Calculated properties

We ran GGA-PBEsol on the (010) surface of TaIr2 (Cmmm) (6.0 Å film) and found that its work function is 5.05 eV.
When a (100)-oriented surface of Ni<sub>2</sub>SnZr<sub>2</sub> (P4<sub>2</sub>/mnm, tetragonal) (d<sub>slab</sub> = 14.0 Å) is calculated with HSEsol, the work function is 3.62 eV.
When a (100)-oriented surface of CuH<sub>2</sub>Ti<sub>2</sub> (I4/mmm, tetragonal) (d<sub>slab</sub> = 9.3 Å) is calculated with HSEsol, the work function is 3.84 eV.
When a (11-20)-oriented surface of IrSr<sub>2</sub>Zn (R3m, rhombohedral) (d<sub>slab</sub> = 10.8 Å) is calculated with HSE06, the work function is 2.84 eV.
We ran r²SCAN on the (001) surface of HfNi4P2 (P42/mnm) (7.1 Å film) and found that its work function is 4.61 eV.
When a (100)-oriented surface of Rh<sub>2</sub>SnY (I4/mmm, tetragonal) (d<sub>slab</sub> = 11.1 Å) is calculated with HSE06 (remark: doubtful), the work function is 3.62 eV.
We ran r²SCAN on the (010) surface of La7Bi3N2 (Cmmm) (12.7 Å film) and found that its work function is 2.51 eV.
When a (100)-oriented surface of H<sub>2</sub>PdZr<sub>2</sub> (I4/mmm, tetragonal) (d<sub>slab</sub> = 9.5 Å) is calculated with r²SCAN, the work function is 3.73 eV.
We ran HSE06 on a (0001)-oriented surface of Co<sub>9</sub>Nb<sub>2</sub>Ta (R-3m, rhombohedral) (d<sub>slab</sub> = 12.3 Å) (remark: doubtful) and found that its work function is 4.89 eV.
When a (010)-oriented film of AgCaGe<sub>2</sub> (approximately 8 Å thick, indexed in the ordered unit cell, with Au on the outermost Ag sites) is calculated with r²SCAN, the work function is 4.10 eV.
When a (110)-oriented surface of AgAu<sub>8</sub> (I4/mmm, tetragonal) (d<sub>slab</sub> = 18.3 Å) is calculated with LDA, the work function is 5.23 eV.
We ran HSE06 on the (11-20) surface of La2YSc (R3m) (3.5 Å film) and found that its work function is 2.71 eV.
When a (100)-oriented surface of AgCuW (I4mm, tetragonal) (d<sub>slab</sub> = 10.9 Å) is calculated with r²SCAN, the work function is 4.39 eV.
When the (010) surface of Sc3RhCo2Ge3 (Amm2) (11.0 Å film) is calculated with HSE06, the work function is 3.45 eV.
When the (100) surface of RbCuFCl2 (I4/mcm) (3.6 Å film) is calculated with HSE06, the work function is 6.14 eV.
We ran GGA-PBEsol on a (010)-oriented surface of CCr<sub>3</sub> (Pnma, orthorhombic) (d<sub>slab</sub> = 9.9 Å) and found that its work function is 4.23 eV.